Computed values

r2SCAN+rVV10 predicts that Sn4GeSe5 (I4) (remark: has imaginary modes) has a most imaginary phonon frequency of -32 1/cm, an upper limit of the phonon spectrum of 187 1/cm and a frequency of the highest longitudinal optical (LO) mode at the Γ point of 170 1/cm.
r2SCAN gives Sr3Si4P6 (P21/m) (remark: has imaginary modes) a most imaginary phonon frequency of -75 1/cm, an upper limit of the phonon spectrum of 517 1/cm and a frequency of the highest longitudinal optical (LO) mode at the Γ point of 517 1/cm.
r2SCAN predicts that CaHf(AsO4)2 (C2/m) (remark: has imaginary modes) has a most imaginary phonon frequency of -20 1/cm, an upper limit of the phonon spectrum of 966 1/cm and a frequency of the highest longitudinal optical (LO) mode at the Γ point of 963 1/cm.
r2SCAN+U gives Ag2NiAlF7 (Imma) (remark: has imaginary modes) a most imaginary phonon frequency of -22 1/cm, an upper limit of the phonon spectrum of 681 1/cm and a frequency of the highest longitudinal optical (LO) mode at the Γ point of 674 1/cm.
r2SCAN predicts that BaAu2F12 (P-43m) (remark: has imaginary modes) has a most imaginary phonon frequency of -55 1/cm and an upper limit of the phonon spectrum of 681 1/cm.
r2SCAN gives Cu2O(AsO4) (Pnnm) (remark: has imaginary modes) a most imaginary phonon frequency of -157 1/cm.
r2SCAN+rVV10 gives RbLaSnS4 (P21/m) (remark: has imaginary modes) a most imaginary phonon frequency of -73 1/cm, an upper limit of the phonon spectrum of 402 1/cm and a frequency of the highest longitudinal optical (LO) mode at the Γ point of 402 1/cm.
r2SCAN gives Ca2La4Ti5O18 (R-3m) (remark: has imaginary modes) a most imaginary phonon frequency of -192 1/cm and an upper limit of the phonon spectrum of 873 1/cm.
r2SCAN gives CuSbF6 (Fm-3m) (remark: has imaginary modes) a most imaginary phonon frequency of -29 1/cm.
r2SCAN gives SrF4 (C2/m) (remark: has imaginary modes) a most imaginary phonon frequency of -20 1/cm and an upper limit of the phonon spectrum of 636 1/cm.
r2SCAN+rVV10 gives GeAs2Te4 (R-3m) (remark: has imaginary modes) a most imaginary phonon frequency of -72 1/cm and an upper limit of the phonon spectrum of 196 1/cm.
r2SCAN gives Heusler ScPt2In (remark: has imaginary modes) a most imaginary phonon frequency of -38 1/cm and an upper limit of the phonon spectrum of 245 1/cm.